Ama2 Sr2SnS4(010) on Amm2 BaTiO3(010); r2SCAN+rVV10 with HSE06 band edges; valence band offset Ev(Sr2SnS4) − Ev(BaTiO3) 1.79 eV; conduction band offset Ec(Sr2SnS4) − Ec(BaTiO3) 1.86 eV
monoclinic Al2O3(100) deposited on InP(110); r2SCAN+rVV10 with HSE06 band edges; valence band offset Ev(Al2O3) − Ev(InP) -2.17 eV; conduction band offset Ec(Al2O3) − Ec(InP) 3.09 eV
BaZrO3(110) deposited on TiO2(110) [P42/mnm], coincidence cell 2; r2SCAN+rVV10 with HSE06 band edges; valence band offset Ev(BaZrO3) − Ev(TiO2) -0.174 eV; conduction band offset Ec(BaZrO3) − Ec(TiO2) 1.13 eV
CsS(101) deposited on MnSe(100); r2SCAN+rVV10 with HSE06 band edges; valence band offset Ev(CsS) − Ev(MnSe) -1.56 eV; conduction band offset Ec(CsS) − Ec(MnSe) -1.05 eV
Pm-3m Na3OCl(110) on F-43m GaAs(110); r2SCAN+rVV10 with HSE06 band edges; valence band offset Ev(Na3OCl) − Ev(GaAs) -1.03 eV; conduction band offset Ec(Na3OCl) − Ec(GaAs) 1.33 eV
YPtSb(100) deposited on InGaO3(10-12); r2SCAN+rVV10 with HSE06 band edges; valence band offset Ev(YPtSb) − Ev(InGaO3) 3.89 eV; conduction band offset Ec(YPtSb) − Ec(InGaO3) 1.24 eV
PbF2(111) deposited on GaAs(111)B, coincidence cell 2; r2SCAN+rVV10 with HSE06 band edges; valence band offset Ev(PbF2) − Ev(GaAs) -3.79 eV; conduction band offset Ec(PbF2) − Ec(GaAs) 0.328 eV
ZnRh2O4(100) deposited on HgI2(001); r2SCAN+rVV10 with HSE06 band edges; valence band offset Ev(ZnRh2O4) − Ev(HgI2) -0.748 eV; conduction band offset Ec(ZnRh2O4) − Ec(HgI2) 0.416 eV
CaO(100) deposited on RbLuO2(0001); r2SCAN+rVV10 with HSE06 band edges; valence band offset Ev(CaO) − Ev(RbLuO2) -3.03 eV; conduction band offset Ec(CaO) − Ec(RbLuO2) -2.89 eV
NaRhO2(0001) deposited on IrF3(01-12); r2SCAN+rVV10 with HSE06 band edges; valence band offset Ev(NaRhO2) − Ev(IrF3) 0.0328 eV; conduction band offset Ec(NaRhO2) − Ec(IrF3) 0.0502 eV
SiO2(100) [I-42d] deposited on Lu2O3(110); r2SCAN+rVV10 with HSE06 band edges; valence band offset Ev(SiO2) − Ev(Lu2O3) -2.27 eV; conduction band offset Ec(SiO2) − Ec(Lu2O3) -0.163 eV
LuN(100) deposited on Ga3PO7(11-20); r2SCAN+rVV10 with HSE06 band edges; valence band offset Ev(LuN) − Ev(Ga3PO7) 3.34 eV; conduction band offset Ec(LuN) − Ec(Ga3PO7) -1.06 eV
RbYS2(10-11) deposited on Ca3SiO(001); r2SCAN+rVV10 with HSE06 band edges; valence band offset Ev(RbYS2) − Ev(Ca3SiO) -3.37 eV; conduction band offset Ec(RbYS2) − Ec(Ca3SiO) -0.705 eV
P21/c Ba3As14(010) on Pm-3m BaSnO3(110); r2SCAN+rVV10 with HSE06 band edges; valence band offset Ev(Ba3As14) − Ev(BaSnO3) 2.59 eV; conduction band offset Ec(Ba3As14) − Ec(BaSnO3) 1.76 eV
GdGaO3(100) deposited on NaBr(110); r2SCAN+rVV10 with HSE06 band edges (remark: 4f levels left out); valence band offset Ev(GdGaO3) − Ev(NaBr) -1.11 eV; conduction band offset Ec(GdGaO3) − Ec(NaBr) -0.622 eV
AgCu2PS4(010) deposited on CuAlS2(101), coincidence cell 2; r2SCAN+rVV10 with HSE06 band edges; valence band offset Ev(AgCu2PS4) − Ev(CuAlS2) -0.0733 eV; conduction band offset Ec(AgCu2PS4) − Ec(CuAlS2) -0.715 eV
Cu2CdGeTe4(001) deposited on MgO(100), coincidence cell 2; r2SCAN+rVV10 with HSE06 band edges; valence band offset Ev(Cu2CdGeTe4) − Ev(MgO) 2.80 eV; conduction band offset Ec(Cu2CdGeTe4) − Ec(MgO) -3.36 eV
SrF2(110) deposited on trigonal SiO2(10-11), coincidence cell 2; r2SCAN+rVV10 with HSE06 band edges; valence band offset Ev(SrF2) − Ev(SiO2) -1.50 eV; conduction band offset Ec(SrF2) − Ec(SiO2) -0.291 eV
SiS2(010) deposited on NaMgAs(101), coincidence cell 3; r2SCAN+rVV10 with HSE06 band edges; valence band offset Ev(SiS2) − Ev(NaMgAs) -3.20 eV; conduction band offset Ec(SiS2) − Ec(NaMgAs) -1.08 eV
BeS(111)B deposited on Ge(111), coincidence cell 2; r2SCAN+rVV10 with HSE06 band edges; valence band offset Ev(BeS) − Ev(Ge) -2.21 eV; conduction band offset Ec(BeS) − Ec(Ge) 1.20 eV
I4/mmm Ca4As2O(001) on Pm-3m TlCl(110); r2SCAN+rVV10 with HSE06 band edges; valence band offset Ev(Ca4As2O) − Ev(TlCl) 1.08 eV; conduction band offset Ec(Ca4As2O) − Ec(TlCl) 0.674 eV
MgBe2N2(10-11) deposited on monoclinic Ga2O3(100); r2SCAN+rVV10 with HSE06 band edges; valence band offset Ev(MgBe2N2) − Ev(Ga2O3) 2.43 eV; conduction band offset Ec(MgBe2N2) − Ec(Ga2O3) 3.69 eV
P4mm PbTiO3(100) on P21/c XeF3(010); r2SCAN+rVV10 with HSE06 band edges; valence band offset Ev(PbTiO3) − Ev(XeF3) 2.41 eV; conduction band offset Ec(PbTiO3) − Ec(XeF3) 1.03 eV
HgF2(100) deposited on Cu2ZnSnS4(100); r2SCAN+rVV10 with HSE06 band edges; valence band offset Ev(HgF2) − Ev(Cu2ZnSnS4) -1.90 eV; conduction band offset Ec(HgF2) − Ec(Cu2ZnSnS4) -0.745 eV
InP(100) deposited on Li3TaO4(001); r2SCAN+rVV10 with HSE06 band edges; valence band offset Ev(InP) − Ev(Li3TaO4) 2.86 eV; conduction band offset Ec(InP) − Ec(Li3TaO4) -1.91 eV
HgCdTe2(100) [zincblende (110)] deposited on BiOCl(001); r2SCAN+rVV10 with HSE06 band edges; valence band offset Ev(HgCdTe2) − Ev(BiOCl) 2.93 eV; conduction band offset Ec(HgCdTe2) − Ec(BiOCl) -0.00348 eV
Ca3PN(110) deposited on CuAlS2(101); r2SCAN+rVV10 with HSE06 band edges; valence band offset Ev(Ca3PN) − Ev(CuAlS2) 1.87 eV; conduction band offset Ec(Ca3PN) − Ec(CuAlS2) 0.353 eV
AuI(001) deposited on Ge(100); r2SCAN+rVV10 with HSE06 band edges; valence band offset Ev(AuI) − Ev(Ge) -1.28 eV; conduction band offset Ec(AuI) − Ec(Ge) 0.149 eV
Pbca ZnSb(100) on Fd-3m Si(110), fit 2; r2SCAN+rVV10 with HSE06 band edges; valence band offset Ev(ZnSb) − Ev(Si) 0.270 eV; conduction band offset Ec(ZnSb) − Ec(Si) -0.182 eV
InGaSb2(100) [zincblende (110)] deposited on Se(10-10); r2SCAN+rVV10 with HSE06 band edges; valence band offset Ev(InGaSb2) − Ev(Se) 0.152 eV; conduction band offset Ec(InGaSb2) − Ec(Se) -1.31 eV
Cu2CdSiS4(110) deposited on RbTbS2(10-11); r2SCAN+rVV10 with HSE06 band edges (remark: 4f levels left out); valence band offset Ev(Cu2CdSiS4) − Ev(RbTbS2) 0.503 eV; conduction band offset Ec(Cu2CdSiS4) − Ec(RbTbS2) -0.264 eV
PbSe(111) deposited on Bi2Te3(0001); r2SCAN+rVV10 with HSE06 band edges; valence band offset Ev(PbSe) − Ev(Bi2Te3) 1.06 eV; conduction band offset Ec(PbSe) − Ec(Bi2Te3) 1.11 eV